{"compound": "As2CdMg2", "space_group": "P-4m2", "system": "Ag(Mg), doped with 12.5% silver", "method": "PBE", "near-Fermi-level density of states (DOS, window half-width ≈ 0.4 eV) [states/eV per atom]": 0.203}
{"compound": "Ge4N4OS", "space_group": "Cm", "system": "neutral N vacancy (site 2 of 2), 30-atom cell", "method": "LDA", "average outward displacement of the defect's nearest neighbors [Å]": -0.110, "largest atomic shift in the host crystal [Å]": 0.314}
{"compound": "ferroelectric LN", "space_group": "R3c", "observed": "optical gap 3.78 eV (single crystal, indirect, non-reduced crystal, optical absorption)", "method": "r2SCAN+D3(BJ)", "calculated largest eigenvalue gap in the neighborhood of the Fermi level [eV]": 4.002, "calculated energy gap between occupied and unoccupied states [eV]": 4.002}
{"compound": "LiBiHf2O6", "space_group": "R3", "system": "Cd substituting for Li, 1 in 4", "method": "PBEsol", "remark": "doubtful", "total spin moment m_s of the cell [μB]": 0.260, "largest single-site spin moment (m_max) [μB]": 0.030}